DFT results

Sc₂Zr₃Si₄ in #14 by DFT (r2SCAN) -> interband contribution to ε2 at 0.5 eV 66, interband contribution to ε2 at 0.75 eV 42, interband contribution to ε2 at 1 eV 25, interband contribution to ε2 at 1.25 eV 16, interband contribution to ε2 at 1.5 eV 17, interband contribution to ε2 at 2 eV 16